Calculated properties

With r2SCAN+rVV10, we obtain for Li32Te15 in Im-3m (NSP calculation) a formation energy from the elements of -1.11 eV/atom.
With r2SCAN+rVV10, we obtain for Ba2La2Bi3 in P1 a formation energy from the elements of -1.18 eV/atom.
With r2SCAN meta-GGA, we obtain for KNbMo2Se6 in P-62m a formation energy from the elements of -1.00 eV/atom.
Calculations on NbPd3Te in Pmmn with r2SCAN meta-GGA yield a formation energy from the elements of -0.40 eV/atom.
Calculations on Li3BaCaPN4 in P2_1 with PBE0 yield a formation energy from the elements of -0.86 eV/atom.
With r2SCAN meta-GGA, we obtain for Pb3Ru3O11 in Pn-3 a formation energy from the elements of -1.15 eV/atom.
With r2SCAN meta-GGA, we obtain for β-CuAlO2 a formation energy from the elements of -2.09 eV/atom.
With r2SCAN meta-GGA, we obtain for langasite-type La3Ga5HfO14 a formation energy from the elements of -2.89 eV/atom.
Calculations on Sc2Ti3CN4 in I4/mmm with r2SCAN meta-GGA yield a formation energy from the elements of -1.85 eV/atom.
Calculations on Zr2Sn in Pnma with r2SCAN meta-GGA yield a formation energy from the elements of -0.48 eV/atom.
Calculations on Ca13Pb2Ti15Tc2O48 in P1 with r2SCAN meta-GGA yield a formation energy from the elements of -3.17 eV/atom.
Calculations on Mg6B14O26(SO4) in R3 with DFT (PBEsol) yield a formation energy from the elements of -2.52 eV/atom.